Computed values

GeSc₂Se₂Te₂ (Imm2), (010)-oriented surface, t_film = 8.7 Å / optB88-vdW / E_vac − E_CBM 4.34 eV
Hf2TiS6 (C2/m), sheet, 1 layer / PBE+D3(BJ) / energy of cleavage 0.43 J m⁻²